DFT results

GGA-PBE predicts that a two-dimensional (2D) nanosheet of GeSe (in-plane ε_xx = ε_yy = +1.5%) has an E_strained − E_unstrained of 2.131 meV/atom and an average in-plane stress (tensile positive) of 0.421 N/m.